DFT results

The (111) surface of Cu2HgSiTe2Se2 [Fmm2] was studied in DFT (r2SCAN), where its surface energy σ equals 0.33 J/m^2.
Within DFT (r2SCAN), Ga2MgO4 (100) [P4_122] is found to have a surface energy σ of 1.70 J/m^2.
OZr2 (0001) [P-3m1] was studied in DFT (r2SCAN), where its surface energy σ equals 1.30 J/m^2.
Sn4Sr (130) [Cmcm] was studied in DFT (r2SCAN), where its surface energy σ equals 0.47 J/m^2.
Ag4Se8Sn3 (02-21) [R-3m] was studied in r2SCAN+rVV10, where its surface energy σ equals 0.47 J/m^2.
Within DFT (r2SCAN), the (121) surface of Y2Ge3 [Immm] is found to have a surface energy σ of 0.94 J/m^2.
The (102) surface of Sc3ZrN3 [C2/m] was studied in DFT (r2SCAN), where its surface energy σ equals 1.52 J/m^2.
Within DFT (r2SCAN), the (11-22) surface of ZnAlSbTe [P3m1] is found to have a surface energy σ of 0.57 J/m^2.
Within DFT (r2SCAN), the (011) surface of RbSr2BiO5 [Immm] is found to have a surface energy σ of 0.67 J/m^2.
Within r2SCAN+rVV10, AsBr6HgRb2 (210) [Fm-3m] (remark: perhaps lowered by a distortion) is found to have a surface energy σ of 0.14 J/m^2.
Within DFT (r2SCAN), Ra2Si (100) [Pnma] is found to have a surface energy σ of 0.49 J/m^2.
Within DFT (r2SCAN), the (10-17) surface of KLuO2 [R-3m] is found to have a surface energy σ of 0.79 J/m^2.